HSE06 hybrid DFT predicts that Sn on Si's site next to a vacancy of Si in diamond cubic Si (Fd-3m) (charge -1, spin 1/2, about C2h symmetry, nucleus: Si with 4 Si at 2.36 to 2.39 Å, 3.93 Å from the atom with the most spin, mean of 4 alike) (remark: sensitive to the k-mesh; the isotropic part lacks core polarization) has a ²⁹Si principal hyperfine coupling constant (smallest in magnitude) of -6.86 MHz, a ²⁹Si hyperfine parameter A2 (principal values ordered by magnitude) of -7.06 MHz and a largest-magnitude principal component of A(²⁹Si) of -12.0 MHz.